Simulation summary

At the r2SCAN+rVV10 level, the reaction O-Ni(iPr-amd)* + H2 → O-NiH* + HiPr-amd (co-reactant's ligand exchange; following O-H* + Ni(iPr-amd)2 → O-Ni(iPr-amd)* + HiPr-amd; the grafted Ni is bonded to one O and one OH of the surface; iPr-amd = N,N'-diisopropylacetamidinato) on hydroxylated α-cristobalite SiO2(101) with 4.9 single silanols per nm² (1.63 nm² cell) (remark: the reference surface isn't in its lowest form; the reference surface relaxed to a lower form; the saddle may be that of another motion) shows a d(H–N) at the TS (bond formed) of 2.21 Å, a d(Ni–H) at the TS (bond formed) of 1.64 Å, a transition-state interatomic distance of the H–H bond broken in the reaction of 0.81 Å, a transition-state interatomic distance of the Ni–N bond broken in the reaction, smaller of two values of 1.88 Å, a TS bond length of the longer of the two Ni–N bonds that are cleaved of 2.65 Å and a lower bound on ν_imag at the transition state of 74 cm^-1. According to r2SCAN+rVV10, the reaction O-H* + In(NMe2)3 → O-In(NMe2)2* + HNMe2 (first ligand exchange) on β-phase Ga2O3(010) surface after hydroxylation, with areal densities of 5.8 nm⁻² for terminal OH and 5.8 nm⁻² for bridging OH (1.37 nm² cell) has a d(H–N) at the TS (bond formed) of 1.27 Å, a d(In–O) at the TS (bond formed) of 2.19 Å, a d(O–H) at the TS (bond cleaved) of 1.21 Å, a d(In–N) at the TS (bond cleaved) of 2.14 Å and a lower bound on ν_imag at the transition state of 424 cm^-1. At the r2SCAN+rVV10 level, the reaction O-H* + V(NMe2)4 → O-V(NMe2)3* + HNMe2 (first ligand exchange) on hydroxylated monoclinic HfO2(-111), with 2.3 terminal OH and 2.3 bridging OH per nm² (1.31 nm² cell) shows a d(H–N) at the TS (bond formed) of 1.20 Å, a d(V–O) at the TS (bond formed) of 2.99 Å, a d(O–H) at the TS (bond cleaved) of 1.30 Å, a d(V–N) at the TS (bond cleaved) of 2.01 Å and a lower bound on ν_imag at the transition state of 537 cm^-1. At the r2SCAN+rVV10 level, the reaction O-H* + W(NtBu)2(NMe2)2 → O-W(NtBu)2(NMe2)* + HNMe2 (first ligand exchange) on non-crystalline InGaZnO4 bearing 6.9 surface OH groups per nm² (1.16 nm² cell) (remark: crowded by its periodic images; one patch of a glass that a learned potential made) shows a TS bond length of the new H-N bond of 1.73 Å, a TS bond length of the new W-O bond of 2.13 Å, a TS bond length of the scissile O-H bond of 1.01 Å, a TS bond length of the scissile W-N bond of 2.08 Å and a lower bound on the magnitude of the TS imaginary frequency of 222 cm^-1. At the r2SCAN+rVV10 level, the reaction Si-H* + Co(iPr-amd)2 → Si-Co(iPr-amd)* + HiPr-amd (ligand exchange on a hydrogen-ended surface; iPr-amd = N,N'-diisopropylacetamidinato) on Si(100)-(2×1), with one H on each dimer atom (1.18 nm² cell) (remark: crowded by its periodic images) shows a d(H–N) at the TS (bond formed) of 1.57 Å, a d(Co–Si) at the TS (bond formed) of 2.71 Å, a d(Si–H) at the TS (bond cleaved) of 1.73 Å, a transition-state interatomic distance of the Co–N bond broken in the reaction, smaller of two values of 2.00 Å, a TS bond length of the longer of the two Co–N bonds that are cleaved of 2.55 Å and a lower bound on ν_imag at the transition state of 929 cm^-1. At the r2SCAN+rVV10 level, the reaction N-Ti(C5H5)(NMe2)2* + NH3 → N-Ti(C5H5)(NH2)(NMe2)* + HNMe2 (co-reactant's ligand exchange; following N-H* + TiCp(NMe2)3 → N-Ti(C5H5)(NMe2)2* + HNMe2; the grafted Ti is bonded to one N of the surface) on TiN(111), with a full layer of NH in the places of the next N (0.93 nm² cell) shows a d(H–N) at the TS (bond formed) of 1.30 Å, a d(Ti–N) at the TS (bond formed) of 2.18 Å, a d(N–H) at the TS (bond cleaved) of 1.25 Å, a d(Ti–N) at the TS (bond cleaved) of 2.25 Å and a lower bound on ν_imag at the transition state of 1174 cm^-1. According to r2SCAN+rVV10, the reaction O-H* + O-Ta(NtBu)(NEt2)2* → (O)2Ta(NtBu)(NEt2)* + HNEt2 (later ligand exchange; following O-H* + Ta(NtBu)(NEt2)3 → O-Ta(NtBu)(NEt2)2* + HNEt2; the grafted Ta is bonded to one O and one OH of the surface) on hydroxyl-covered (0001) face of hexagonal La2O3 with an areal density of 10.0 OH nm⁻² (1.20 nm² cell) (remark: other bonds change too) has a d(H–N) at the TS (bond formed) of 1.26 Å, a d(Ta–O) at the TS (bond formed) of 2.84 Å, a d(O–H) at the TS (bond cleaved) of 1.28 Å, a d(Ta–N) at the TS (bond cleaved) of 2.28 Å and a lower bound on ν_imag at the transition state of 1020 cm^-1. At the r2SCAN+rVV10 level, the reaction O-H* + Ti(NMe2)4 → O-Ti(NMe2)3* + HNMe2 (first ligand exchange) on germanium (100)-(2×1) surface passivated with one OH and one H per dimer, OH groups in a line on one side of the dimer row (1.28 nm² cell) shows a d(H–N) at the TS (bond formed) of 1.24 Å, a d(Ti–O) at the TS (bond formed) of 3.36 Å, a d(O–H) at the TS (bond cleaved) of 1.26 Å, a d(Ti–N) at the TS (bond cleaved) of 2.07 Å and a lower bound on ν_imag at the transition state of 507 cm^-1.